First-principles data

## tetragonal Pt2Si (I4/mmm)
PET-OMAD-S (machine-learned potential) results
remark: doubtful
bulk modulus: 222 GPa

## In3Al2GaS3Se3 (Cm)
PET-OMat-S+D3(BJ) (machine-learned potential) results
bulk modulus: 31 GPa

## Si5GeC2 (P-42m)
GGA-PBEsol results
bulk modulus: 127 GPa

## cubic ordered Mg0.25Zn0.75Se (Pm-3m)
GGA-PBE results
bulk modulus: 67 GPa

## rhombohedral Ti2CO (R-3m)
LDA results
bulk modulus: 266 GPa

## cubic ordered Si0.5Sn0.375Ge0.125 (P-43m)
PET-OMAD-S (machine-learned potential) results
bulk modulus: 61 GPa

## trigonal Ga3In2YN6 (P31m)
PET-OMAD-S (machine-learned potential) results
bulk modulus: 141 GPa

## cubic ordered Mg0.75Zn0.25O (P-43m)
GGA-PBEsol results
bulk modulus: 125 GPa

## cubic NbTiSrBaO6 (F-43m)
MACE-MPA-0 (machine-learned potential) results
bulk modulus: 162 GPa

## hexagonal VGaC2 (P63mc)
PET-MAD-S 1.6 (machine-learned potential) results
bulk modulus: 163 GPa

## orthorhombic NbTiGe2 (Cmmm)
GGA-PBEsol results
bulk modulus: 146 GPa

## hexagonal HfBe5 (P6/mmm)
GGA-PBE results
bulk modulus: 131 GPa